Calculated properties

r2SCAN+rVV10 run on PrTeCl in P4/nmm, (001) surface plane, Te-terminated, with Pr beneath finished: change in distance of the outermost Te atoms from the slab midplane on relaxation = 0.10 Å
r²SCAN run on MnCo4Ga5 in P4/mmm, (100) surface plane, terminated by a half-occupied layer of Ga, with MnCo4 beneath finished: change in distance of the outermost Ga atoms from the slab midplane on relaxation = 0.02 Å
r2SCAN+rVV10 run on BaAu2SbAs in P2_1/m, (100) surface plane, Sb-terminated, with BaAuAs beneath finished: change in distance of the outermost Sb atoms from the slab midplane on relaxation = 0.16 Å
r²SCAN run on copper gallium oxide in Pna2_1, (010) surface plane, O-terminated, with CuGa beneath finished: change in distance of the outermost O atoms from the slab midplane on relaxation = 0.16 Å
r²SCAN run on α-Bi2O3 in P21/c, (10-1) surface, ending in Bi (out of BiO) over O (out of BiO) and Bi finished: change in distance of the outermost Bi atoms from the slab midplane on relaxation = -0.17 Å
r²SCAN run on Ca3Cu2Al7 in R-3m, (0001) surface plane, terminated by a half-occupied layer of Al, with Ca beneath finished: change in distance of the outermost Al atoms from the slab midplane on relaxation = -0.15 Å
r2SCAN+rVV10 run on Cs2WS4 in Pnma, (100) surface, ending in CsS2 over S, half a plane of W and CsS finished: change in distance of the outermost S atoms from the slab midplane on relaxation = 0.00 Å, change in distance of the outermost Cs atoms from the slab midplane on relaxation = 0.12 Å
r2SCAN+rVV10 run on La3P2Te in P-3m1, (10-12) surface, ending in La over LaP2Te finished: change in distance of the outermost La atoms from the slab midplane on relaxation = -0.14 Å
r²SCAN run on sodium ditungstate in Cmc2_1, (010) surface plane, Na-terminated, with O beneath finished: change in distance of the outermost Na atoms from the slab midplane on relaxation = -0.37 Å
r2SCAN+rVV10 run on C8H12MnN10O2 in Cc, (010) surface, ending in H over H, H, H, 2 C, NH, N (out of ON2), C, C, H, N, ON (out of ON2), N, Mn and H finished: change in distance of the outermost H atoms from the slab midplane on relaxation = 0.12 Å
r²SCAN run on distrontium cerate in Pbam, (100) surface plane, O-terminated, with O and Sr beneath finished: change in distance of the outermost O atoms from the slab midplane on relaxation = -0.28 Å
r²SCAN run on La2MoN4 in P2_1/c, (001) surface plane, LaN-terminated, with N beneath finished: change in distance of the outermost La atoms from the slab midplane on relaxation = -0.18 Å, change in distance of the outermost N atoms from the slab midplane on relaxation = -0.53 Å
r²SCAN run on MnFeSi2 in P21, (100) surface, ending in FeSi over Si finished: change in distance of the outermost Si atoms from the slab midplane on relaxation = 0.05 Å, change in distance of the outermost Fe atoms from the slab midplane on relaxation = -0.14 Å
r²SCAN run on YBO2Te in Cmc2_1, (100) surface plane, YBO2Te-terminated, with YBO2Te beneath finished: change in distance of the outermost Y atoms from the slab midplane on relaxation = -0.16 Å, change in distance of the outermost B atoms from the slab midplane on relaxation = 0.25 Å, change in distance of the outermost O atoms from the slab midplane on relaxation = 0.26 Å, change in distance of the outermost Te atoms from the slab midplane on relaxation = 0.03 Å
r2SCAN+rVV10 run on ordered Hg0.125Cd0.875Te in F-43m, (110) surface plane, terminated by a half-occupied layer of Cd4Te4, with HgCd3Te4 beneath finished: change in distance of the outermost Te atoms from the slab midplane on relaxation = 0.18 Å, change in distance of the outermost Cd atoms from the slab midplane on relaxation = -0.65 Å
r²SCAN run on La3Ni2B2N3 in I4/mmm, (101) surface plane, terminated by a half-occupied layer of N, with La and Ni beneath finished: change in distance of the outermost N atoms from the slab midplane on relaxation = -0.48 Å